First-principles data

Formula; Space group; System; Theory; Remark; Result
InGaZnO₄; No. 10; Cr_Ga, Ga and Zn ordered in rows, charge +1, spin 1, about Cs symmetry, nucleus: In with 6 O at 2.16 to 2.27 Å, 3.61 Å from the atom with the most spin; PBEsol on HSE06 geometries; the isotropic part lacks core polarization; "isotropic ¹¹⁵In hyperfine coupling a 29.9 MHz; axial ¹¹⁵In hyperfine coupling b (A∥ = a + 2b) 1.62 MHz"
amorphous SiO₂ with 4.1 OH/nm²; -; "reaction Ru(tmm)(CO)3 → Ru(tmm)(CO)2* + CO (Ru(tmm)(CO)3 = tricarbonyl(trimethylenemethane)ruthenium) at a full inhibitor layer of (dimethylamino)trimethylsilane (bound by SiMe3(NMe2) + H* → SiC3H9* + C2H7N; 2.8 per nm²), lateral cell area 1.45 nm², under 10 Pa of gas"; transition-state theory on HSE06-D3(BJ)//r2SCAN+rVV10; "not checked against measurements; from a constrained structure, not a true saddle; one patch of a glass that a learned potential made; the final products' energy is unknown; the slab has a lower form; with estimated vibrations"; "log10 of the net rate per site in s⁻¹, ignoring competing reactions (150 °C) -36.6; log10 of the net rate per site in s⁻¹, ignoring competing reactions (250 °C) -29.9; log10 of the net rate per site in s⁻¹, ignoring competing reactions (350 °C) -25.4"